DFT results

PdPtHfSc (#216), neutral scandium on the hafnium site (Sc_{Hf}), 32-site supercell, all Δμ = 0 relative to the elemental phases
functional: r2SCAN-L
remark: doubtful: it includes the strain energy of another functional's geometry
formation energy E_f: -0.68 eV

Ta4Mo2ZnGa3 (Amm2)
functional: SG4
volume per atom: 15.7 Å3/atom